Computed values

compound, space group, case, theory, remark, result
first intermediate in the aqueous cleavage of the Si-N bond of Si(NHSiH3)(NH2)2-NH2 (a cluster model of silicon nitride) by F⁻, -, "3 further explicit waters, etchant at 1 mol/L, associative path; at this point: adduct", B3LYP-D4/C-PCM, -, Si(central)–N(leaving) bond length 1.843 Å; silicon–fluorine distance in the new bond 1.811 Å; angle between the newly formed bond and the leaving-group bond 177 degrees
α-cristobalite SiO2(101) with 4.9 single silanols per nm², -, "Sn atom (in C6H20HfN3O3Sn; bonded to 3 O and N, and to 2 O of the surface) of the adsorbed product of the step Sn-O-H* + Hf(NMe2)4 → Sn-O-Hf(NMe2)3* + HNMe2 (earlier: SnCl4 binds at O-H and loses Cl as HCl, then H2O replaces the grafted group's Cl with OH, releasing HCl (three times)), coverage 0.61 per nm²", r²SCAN on r²SCAN+rVV10 geometries, the product may have lower forms, ground-state q_Bader(Sn) 2.49 e
the reaction AlCl3I* → AlCl3* + I* on Al-terminated θ-CuAl2(001), -, -, optB88-vdW//rev-vdW-DF2, this method puts whole depositions too far uphill, energy of reaction with all species adsorbed separately -0.17 eV
LiNbO3-type LiTaO₃, -, Hf-on-Li substitution, r2SCAN, this charge state isn't settled, dNN(Hf–O) at q = +2 2.05 Å; displacement of Hf from the lattice site in charge state +2 0.14 Å
gas-phase electron-impact dissociative ionization e + FeOCl → FeCl⁺ + O + 2e, -, -, PBE0-D3(BJ)//ωB97X-D3(BJ), not checked against measurements; a ground state's spin is unsure, 0 K thermochemical limit for the reaction 12.41 eV
single Ca atom on free-standing monolayer 1H-MoS₂ with a single Mo vacancy, -, -, RPBE on r²SCAN+rVV10 geometries, not checked against measurements; assumes that the spin changes freely; leaving the opening costs more, "out-of-plane migration barrier through the layer, starting at the deepest site 1.47 eV"
gaseous CH2SiMe3, -, name: trimethylsilylmethyl radical, ωB97X-D3(BJ), -, zero-point vibrational energy 3.655 eV
amorphous In-Ga-Zn-O (In:Ga:Zn = 5:1:6), -, "Zn atom (bonded to 3 O; to 4 O without the defect; 3.19 Å from the defect) at an O vacancy (charge +2; the missing O was bonded to 1 In, 1 Ga and 1 Zn; nearest metals Zn at 2.4 Å, Ga at 2.7 Å, In at 2.8 Å, Zn at 3.2 Å and Zn at 3.3 Å)", LAK on r²SCAN geometries, such values missed their lab check; a learned potential made the glass, QCC C_Q for Zn-67 57.4 MHz
(21-34) twin boundary in hexagonal close-packed zirconium, -, -, r²SCAN + Landauer transport, this method missed its lab check; may depend on the cell's size, RA 2.56 fΩ m²; 1 − T̄ (T̄ = mean electron transmission probability) 57.5 %; G/A (Landauer) 0.2252 ×10¹⁵ S/m²
pristine Ru(0001), -, "surface Ru atom (bonded to 9 Ru, and to N and Si of the adsorbate; level with the adsorbate-free surface's top heavy atom) beside reacted trisilylamine (split into H6NSi3 (on Ru) and 3 × H (on Ru)), 0.99 nm⁻² coverage", r²SCAN on r²SCAN+rVV10 geometries, other products may be lower, "ground-state q_Bader(Ru) 0.10 e; final-state Bader charge of Ru, including the core-hole charge -0.20 e"
2H-WSe₂, -, "Mo-on-W substitution, 2H structure, lattice parameters fixed at measured values, net charge 0", r2SCAN, -, average partial charge from Bader analysis of 6 selenium atoms 2.5 Å away from the defect center -0.53 e; average partial charge from Bader analysis of 6 tungsten atoms 3.3 Å away from the defect center 1.08 e; average partial charge from Bader analysis of 3 selenium atoms 4.1 Å away from the defect center -0.54 e
aqueous [WO2(HPO4)(OH)(H2O)2]⁻, -, "distorted octahedral, singlet, ligand bound by 1 phosphoryl O, protonated at phosphoryl O; ligand, in any protonation state: phosphate", ωB97M-V/SMD//B3LYP-D4 with no outer waters, -, Wiberg bond order from W to the ligand's phosphoryl O 0.63; Wiberg index of the tungsten–oxo bond 1.66; bond order between tungsten and coordinated OH⁻ from Wiberg analysis 0.79; lowest Wiberg index between tungsten and an aqua ligand 0.21; WBI_max(W–OH₂) 0.24
missing O atom near the interface of a SiO₂ film on GaN(1-100), -, "within a-SiO₂, 3.5 Å beyond interface 2, first shell of 2 Si", HISS, one site in one model; the same calculation in HSE06 missed its lab check, effective U for charge state +1 -0.87 eV
"bare NiSi(010), in the setting Pnma, whose b is the shortest axis", -, "N atom (bonded to 3 C and Al) of intact adsorbed AlH3(NMe3), coverage 0.89 per nm²", PBEsol ΔSCF on r²SCAN+rVV10 geometries, "not checked against measurements; the thin slab distorts; the surface is metastable, as it has a lower form; at best metastable, as a reacted form is lower; the hole is probably overscreened in this small cell", "core-level N 1s binding-energy shift (relative to N bonded to 3 C and Al in gaseous AlH3(NMe3), after adding the adsorbate-free surface's work function) 0.15 eV"
cleavage of the Si–Sn bond by HF in water for the SiH₃-SnH₃ cluster model of SiGeSn, -, "3 added explicit waters, c(etchant) = 1 mol/L, along the associative path", r²SCAN-D4/SMD//B3LYP-D4, "this method missed its lab check; no saddle was found, so a constrained structure stands in for it", "ΔG of TS2 vs. separated reactants (Si–Sn cleavage, 25 °C) 76.3 kJ/mol"
gas-phase dissociative electron attachment e⁻ + Mg(NH2)(NEt2) → Mg(NH2)⁻ + NEt2, -, -, B2GP-PLYP-D3(BJ)//ωB97X-D3(BJ), not checked against measurements, 0 K thermochemical limit for the reaction 2.09 eV
amorphous In-Ga-Zn oxide (In:Ga:Zn = 2:3:1), -, "O atom (neighbours Ga at 2.05 Å (which has 5 O), In at 2.14 Å (5 O), In at 2.16 Å (6 O), In at 2.25 Å (4 O); 5.12 Å from the defect) at an O vacancy holding one H (charge 0; as H on metal; the missing O was bonded to 1 In and 2 Ga; nearest metals In at 2.0 Å, Zn at 2.2 Å, In at 3.1 Å, Ga at 3.2 Å and Ga at 3.2 Å)", HSE06 on r²SCAN geometries, a learned potential made the glass; this form is never the stable one in HSE06, s-orbital spin population in the atom's PAW sphere 0.008 electrons; p component of the local spin magnetization in the PAW sphere 0.061 electrons
(10-10) 180° domain wall in wurtzite MgTe, -, "IDB* (zigzag) inversion domain wall, biaxial strain +3% normal to the polar axis", LDA on r²SCAN+rVV10 geometries, not checked against measurements, EDW 52.4 mJ/m²; domain-wall motion barrier per unit wall area 115.2 mJ/m²
NbN, Fm-3m, "in shear on (001) along [110], other stresses relaxed", r2SCAN, "in r2SCAN the structure is unstable, or nearly so, even before it's strained", normal strain εn across the shear plane at γ = 38.5% 1.4 %; normal strain εn across the shear plane at γ = 42% 1.9 %; normal strain εn across the shear plane at γ = 43.7% 2.4 %; normal strain εn across the shear plane at γ = 45.5% 2.8 %
sinoite (Si₂N₂O), -, "complex formed by a C-on-N substitution and a N monovacancy, charge +3, spin 1/2, about C1 symmetry, nucleus: Si with 1 O at 1.61 Å, 2 N at 1.71 to 1.72 Å and 1 C at 1.81 Å, 1.81 Å from the atom with the most spin", r²SCAN on HSE06 geometries, the isotropic part lacks core polarization, isotropic hyperfine interaction with the ²⁹Si nucleus 32.1 MHz; b(²⁹Si) (A∥ = a + 2b) -0.97 MHz
H⁻ + AlH₂(NH₃)⁺ ion-pair channel of gas-phase AlH₃(NH₃) under electron impact, -, -, PBE0-D3(BJ)//ωB97X-D3(BJ), not checked against measurements, 0 K thermochemical limit for the reaction 8.57 eV
amorphous Ga₂O₃, -, "72 Ga atoms, pristine, quenched model 4", r2SCAN, not checked against measurements; a learned potential made the glass, "average initial-state chemical shift in Ga 1s binding energy for the 34 sites that are 4-fold coordinated by oxygen, referenced to the mean over all gallium sites 0.03 eV; average initial-state chemical shift in Ga 1s binding energy for the 33 sites that are 5-fold coordinated by oxygen, referenced to the mean over all gallium sites 0.02 eV; average initial-state chemical shift in Ga 1s binding energy for the 5 sites that are 6-fold coordinated by oxygen, referenced to the mean over all gallium sites -0.30 eV"
the aqueous cleavage of the Si-Br bond of SiH2(SiH3)-Br (a cluster model of silicon after a halogen's etch) by water, -, "3 further explicit waters, in pure water, associative path", LC-ωPBE-D3(BJ)/SMD//B3LYP-D4, "this method missed its lab check; in ωB97M-V/SMD it lies below a neighboring minimum, so is no barrier from that side", "G_rel of transition state 2 (H transfer and Si–Br bond rupture, 25 °C, zero at the isolated reactants) 8.0 kJ/mol"
an O vacancy near the interface of amorphous Al2O3 on amorphous In3GaZn2O8, -, "5.2 Å into the amorphous In3GaZn2O8 from interface 2, at a site bonded to 2 In + 2 Zn, Fermi level at the VBM of amorphous In3GaZn2O8, against O2 molecules", r2SCAN, one site in one model; a lower structure may be missing; not checked against measurements, E^f (q = +2) 0.69 eV
isolated slab with 5 metal-atom layers built from bulk P21/c ZrO₂ in the (111) orientation, -, "clean surface, 2×1 supercell", r²SCAN+rVV10, the same calculation in HSE06 missed its lab check; the k-mesh can miss a band edge, depth of the bulk valence band maximum below the average of the two surface vacuum levels 7.21 eV
GaN, -, "complex formed by a F-on-N substitution and a F-on-N substitution, charge 0, atom: F with 2 Ga at 1.91 to 2.05 Å and 1 F at 2.46 Å, part of the defect", r2SCAN, -, F Bader charge q (ground state) -0.83 e
Nb, Im-3m, "Si migration by the vacancy mechanism, on Nb's site, paired with a vacancy of Nb", r2SCAN, not checked against measurements, "migration barrier in all three dimensions 1.05 eV; highest saddle-point energy for solute jumps, relative to the most stable solute–vacancy pair 1.05 eV; solute–vacancy binding energy (positive = attractive) 0.50 eV"
"Cu native-oxide surrogate, Cu₂O(100) with 5.6 bridging OH per square nanometer", -, "reaction O-H* + Hf(OtBu)4 → O-Hf(OtBu)3* + tBuOH (Hf(OtBu)4 = tetrakis(tert-butoxo)hafnium), lateral cell area 1.43 nm², under 10 Pa of gas", transition-state theory on rev-vdW-DF2//r²SCAN+rVV10, this method missed its lab check on sticking probabilities; crowded by its periodic images, log10 of the reverse rate constant in s⁻¹ at 250 °C 6.3; log10 of the reaction probability at 250 °C -4.2
amorphous InGaZnO4, -, "Ga atom (bonded to 4 O at 1.81 to 1.88 Å), defect-free, quenched sample 4", HSE06 on r²SCAN geometries, "such values missed their lab check; a learned potential made the glass; the sign means little, as η is near 1", C_Q (e²qQ/h) of ⁷¹Ga 16.5 MHz
rock-salt TiN, Fm-3m, "interstitial B, in the lowest form on its migration path", PBEsol, a rival form or path lies close; not checked against measurements, "lowest eigenvalue of the elastic dipole tensor (positive for lattice expansion) 11.4 eV; P2, elastic dipole tensor eigenvalue with P1 ≤ P2 ≤ P3 (positive for expansion) 11.4 eV; largest principal value of the elastic dipole tensor (positive for lattice expansion) 24.6 eV"
one F atom replacing one O atom in amorphous In-Ga-Zn oxide (In:Ga:Zn atomic ratio 1:1:2), -, "on a host O site, original nearest neighbours Zn (1.92 Å), Zn (1.95 Å) and In (2.11 Å)", HSE06, a learned potential made the glass; not checked against measurements; one site in one model; includes a lasting rearrangement of the glass, (+1/-1) level's depth below the conduction band minimum -0.32 eV
"aqueous conversion of [Ga(NH3)2(OH)(H2O)3]²⁺ (octahedral, singlet) to [Ga(NH3)2(OH)(H2O)]²⁺ (tetrahedral, singlet)", -, stoichiometry completed with H₂O(l), ωB97M-V/SMD//B3LYP-D4 with no outer waters, not checked against measurements, change in standard Gibbs free energy at 25 °C 15.8 kJ/mol